compound	symmetry	case	method	remark	result
Ta₅Sb₄(001) surface	No. 87	3.5 Å thick	HSE	doubtful: it includes the strain energy of another functional's geometry	surface energy σ 1.65 J/m2
Ca₄Al₅NiO₁₃	No. 1	pair in the far arrangement	DD-RSH-CAM	-	calculated maximum gap around the Fermi energy 7.455 eV; calculated gap between the highest occupied and lowest unoccupied levels 7.455 eV; total spin magnetic moment of the cell 6 μB; largest on-site spin moment 2.444 μB
ScZr₂Zn₆	-	(10-10) film, ~13 Å thick ({11-20} of the parent hexagonal lattice), outermost Zn replaced by Li	BEEF-vdW	-	E_vac − EF 4.12 eV
TiNbPdZn	No. 99	neutral Vac_Zn center, 32-atom supercell, referenced to the pure elements	GGA-PBEsol	-	energy of formation 1.96 eV